Computed values

When Ca-substituted polar orthorhombic HfO<sub>2</sub> with Ca on 3.12% of cation sites, having compensating vacancies on 1.56% and uncompensated vacancies on 3.12% of its O sites (stress-free, one quasi-random Hf31CaO61 cell) is calculated with LDA (remark: not checked against measurements), the Hill average of the bulk modulus, K<sub>H</sub> is 223 GPa and the shear modulus G (VRH) is 107 GPa.
We ran rev-vdW-DF2 on the band of the rock of CH2 bonded to C and Ir (mixed with the skeletal bend at C bonded to three C and Ru; twist of CH2 bonded to C and Ir; one mode per cell) at the reacting site after the step Ru(EtCp)2 → C14H17Ru* + H* (Ru(EtCp)2 dissociates at a C-H bond of an ethyl's CH3) on clean Ir(111) surface (1.0 nm² cell) (remark: not checked against measurements; the product may have lower forms) and found that its integrated IR absorption intensity per cell, polarised along the surface normal is 0.0 km/mol.
When Ca on Ga's site next to F on O's site in β-Ga2O3 (C2/m) (in its lowest form at each charge) is calculated with HSEsol (remark: not checked against measurements), the Ω<sub>rel</sub> for q = +1 with E<sub>F</sub> at the valence-band maximum is 10.6 Å3 and the relaxation volume in charge state +1 with the Fermi level at the conduction band minimum is 17.7 Å3.
When the etch step (*O)2SiF2 + HF(g) + MeOH(g) → (*O)SiF3 + *OH + CH3OH(g) (HF breaking the Si-O back bond, with MeOH as the proton's relay) on low-quartz SiO<sub>2</sub> (0001) surface covered with geminal silanols at 9.7 OH groups per nm² (1.44 nm² cell) is calculated with HSE06-D3(BJ)//r²SCAN+rVV10 with a ωB97M-V cluster correction (remark: not checked against measurements), the coadsorption energy E<sub>coads</sub> of both reactant molecules (negative = bound) is -1.39 eV, the energy of reaction for infinitely separated reactants and products is 0.06 eV and the final-state energy relative to the separated reactants (products still adsorbed) is -0.41 eV.
When an O atom (bonded to 2 In and 1 Zn; 3.20 Å from the defect) at interstitial H (charge +1; as a hydroxyl; nearest metals In at 2.7 Å, Zn at 2.7 Å, Zn at 2.8 Å, In at 2.8 Å and In at 2.9 Å) in amorphous indium gallium zinc oxide with an atomic ratio of In:Ga:Zn = 4:1:1 is calculated with r²SCAN (remark: not checked against measurements; a learned potential made the glass; without the cell's charged background, about 0.2 eV higher per unit of positive charge; with the core hole its sign may differ), the initial-state O 1s core-level binding energy shift relative to the O average in the defect-free film is -0.08 eV and the change in the atom's initial-state O 1s binding energy on introducing the defect is 0.09 eV.
We ran r²SCAN + one-dimensional multiphonon theory with HSE06 coupling on C on O's site in HfO2 (Pca21) (on the O site with 4 Hf neighbours at a mean 2.18 Å, net spin 0 μB at charge +4 and 1 μB at charge +3, in a metastable form at charge +4) (remark: it has rearranged away from the named sites; from an extrapolated curve; other routes probably dominate; such values missed their lab check badly, and real capture can be far faster) and found that its direct NMP electron capture cross section, 300 K, charge state +4 is 8.8e-22 cm².
When a Ca atom occupying an Al lattice site (Ca<sub>Al</sub>) in 2H-AlN (charge 0, spin 1/2, about Cs symmetry, nucleus: Ca with 5 N at 2.18 to 2.91 Å, part of the defect, 2.22 Å from the atom with the most spin) is calculated with DD-PBE0 on HSE06 geometries, the calcium-43 NQCC is -4.01 MHz and the Voronoi atomic spin population ρ is 0.047 electrons.
We ran LAK on r²SCAN geometries on heavily sulfur-doped germanium (Fd-3m, 3.12% of sites substituted, 1.4×10²¹ cm⁻³) (periodic array of neutral dopants, at the undoped r2SCAN lattice, no spin-orbit coupling, conduction band edge taken at L) (remark: not checked against measurements; its carriers are neither clearly free nor bound) and found that its dopant-induced VB edge shift (host-core reference) is -0.207 eV, its band-unfolding weight of the VBM state is 91 % and its atom-projected weight of S at the valence band edge E<sub>V</sub> is 3.0 %.
We ran r²SCAN on heavily doped InSb (F-43m) with 3.12% substitution of Sb by Sn ([Sn] = 4.5×10²⁰ cm⁻³) (periodic array of neutral dopants, at the undoped r2SCAN+rVV10 lattice, no spin-orbit coupling) (remark: the same calculation in HSE06 missed its lab check) and found that its computed change in the gap between the host-like VBM and CBM on doping is -0.023 eV.
We ran RPBE-D3(0) on r²SCAN+rVV10 geometries on one HCl molecule on suspended monolayer h-BN containing an 16-atom pore of four rings fused as in pyrene, edged by 10 atoms each terminated with one H (the relaxed defect's two sides differ, and one is called the upper) (remark: r2SCAN+rVV10 missed its lab check on the few such cases measured) and found that its E<sub>ads</sub> in the upper-side physisorption well (negative = bound) is -0.287 eV.
When an O atom (neighbours Ga at 1.87 Å (which has 4 O), Ga at 1.91 Å (4 O), Ga at 1.93 Å (4 O)) in amorphous In-Ga oxide (In:Ga = 1:2) (defect-free, quenched sample 2, 1 eV broadening, energy scale calibrated to ZnO's measured peak) is calculated with r²SCAN with half a core hole (remark: such values missed their lab check; a learned potential made the glass), the E<sub>onset</sub> (O K-edge, σ = 0.25 Mb) is 533.11 eV, the absorption-weighted mean photon energy ⟨E⟩ at the O K edge from 528 to 548 eV is 539.13 eV, the E<sub>peak</sub> (O K-edge XAS, peak 1 of 2) is 535.6 eV and the energy position of oxygen K-edge XANES peak 2 of 2 is 538.4 eV.
When an ordered monolayer of the thiol C8H18S (R-SH → RS* + ½ H2, R = octyl) on bare Al(111) surface (4.84 molecules per nm², 1 per cell) is calculated with BEEF-vdW on rev-vdW-DF2 geometries (remark: this kind of calculation missed its lab check; such changes were mostly too negative; a thicker slab binds a little more weakly), the work function shift relative to the uncoated surface is -0.79 eV.
We ran RPBE//rev-vdW-DF2 on OH* decomposition into H* + O* on aluminum/rhodium-terminated RhAl(110) with 8.9 O per nm² already adsorbed (1.01 nm² cell) (remark: the surface itself rearranges; the layer rearranges into a higher form than its reference, and a lower one may exist; the barrier may be too high, as the path starts above the reactants' lowest state; may include a further rebuilding of the surface) and found that its reverse activation energy relative to the separately adsorbed products is 1.04 eV.
When NH<sub>3</sub>_ads + F_ads → NH<sub>2</sub>_ads + HF_ads on the Al-terminated D023-ZrAl<sub>3</sub>(110) surface is calculated with r²SCAN+rVV10//rev-vdW-DF2 (remark: not checked against measurements), the ΔE of reaction with adsorbates at infinite separation is 1.08 eV.
When Tc on C's site in C (Fd-3m) (net spin 2 μB at charge +1 and 1 μB at charge 0) is calculated with HISS (remark: this method missed its lab check), the donor level (+1/0) above E<sub>v</sub> is 1.55 eV and the donor level (+1/0) below E<sub>c</sub> is 4.46 eV.
We ran r²SCAN on S at the site of a nitrogen dangling bond with three Ga neighbours, near the interface of SiO<sub>2</sub> grown on the polar faces of Al<sub>0.25</sub>Ga<sub>0.75</sub>N (1.1 Å into the Al0.25Ga0.75N from interface 2, the N face, (000-1), of Al0.25Ga0.75N against SiO2) (remark: one site in one model; a metastable level in HSE06; the defect moves or rebonds away from this site; the same calculation in HSE06 missed its lab check) and found that its +2/+1 trap level above the Al<sub>0.25</sub>Ga<sub>0.75</sub>N valence band edge is 0.91 eV.
When the Ti interstitial (Ti<sub>i</sub>) in zircon (O<sub>4</sub>SiZr) is calculated with HSE06 (remark: a lower state may be missing; this method missed its lab check on levels), the FWHM at 300 K of the luminescence from hole capture by a centre of charge +2 is 0.69 eV.
We ran r²SCAN+rVV10 on the reaction Si-OH + HBr → Si-Br + H2O of one molecule with one Si-OH bond in amorphous Si<sub>36</sub>O<sub>75</sub>H<sub>6</sub> cell representing SiO<sub>2</sub> with one OH per six silicon atoms (at one 1.62 Å bond picked for a low product, with the attacked Si bonded to 4 O, and the leaving O to 1 H and 1 Si at an angle of 118° to the bond, in the product) (remark: the glass is a bond-switching model) and found that its d(Si–Br) between the attacked atom and the Br from the molecule is 2.20 Å.
We ran r²SCAN on an O atom (bonded to 1 In and 2 Ga at 1.81 to 2.08 Å) in amorphous indium gallium zinc oxide with an atomic ratio of In:Ga:Zn = 1:2:1 (defect-free, quenched sample 6) (remark: such values missed their lab check; a learned potential made the glass) and found that its ¹⁷O quadrupolar coupling constant C_Q is 4.85 MHz and its EFG asymmetry parameter η is 0.18.
When a freestanding (-111)-oriented monoclinic ZrO<sub>2</sub> (P21/c) thin film with a thickness of 6 cation layers (with 2 H2O taken up on each face, doped with 1 Sr for Zr and 1 O vacancy per 44 Å² cell, dopants in the second cation layer) is calculated with one-shot HSE06 on r²SCAN+rVV10 orbitals and geometries (remark: not checked against measurements), the doping reaction energy (reactant: rock-salt SrO, by-product: monoclinic ZrO<sub>2</sub>) is 1.223 eV per Sr.
When an ordered monolayer of the carboxylic acid C3H6O2 (R-COOH → RCOO* + ½ H2, R = ethyl) on bare Ta(110) (5.21 molecules per nm², 2 per cell) is calculated with r²SCAN+rVV10 on rev-vdW-DF2 geometries (remark: not checked against measurements), the work function of the bare surface is 5.00 eV.
We ran r²SCAN on an O vacancy near the interface of a HfO<sub>2</sub> and SiO<sub>2</sub> bilayer on Si(001), HfO<sub>2</sub> outermost (0.4 Å into the amorphous SiO2 from interface 3, the second interface of SiO2 with HfO2, at a site bonded to 2 Hf + 1 Si) (remark: one site in one model; one charge is only metastable; not converged with the cell's size; the same calculation in HSE06 missed its lab check) and found that its thermodynamic transition level ε(+2/0) relative to the Si valence band maximum is -0.48 eV.
When the reaction Sc* + BCl3(g) → [1 B in Sc's place]* + ScCl3(g) at a top Sc atom (originally bonded to 5 O) on bare bixbyite-type Sc<sub>2</sub>O<sub>3</sub>(111) (1.67 nm² cell) is calculated with r²SCAN+rVV10 (remark: not checked against measurements), the ΔE<sub>conv</sub> is 1.35 eV.
We ran HSE06 on the In interstitial (In<sub>i</sub>) in cubic O<sub>3</sub>Y<sub>2</sub> (Ia-3) (in the lowest form on its migration path) (remark: not checked against measurements) and found that its lowest principal value of the defect elastic dipole, q = +1, Fermi energy at the valence-band maximum (expansion positive) is 14.2 eV, its P<sub>2</sub> (principal elastic dipole components ordered P<sub>1</sub> ≤ P<sub>2</sub> ≤ P<sub>3</sub>, positive = expansive), q = +1, E<sub>F</sub> = E<sub>VBM</sub> is 14.2 eV and its elastic dipole tensor, max. principal value (q = +1, E<sub>F</sub> at VBM, > 0 for expansion) is 25.6 eV.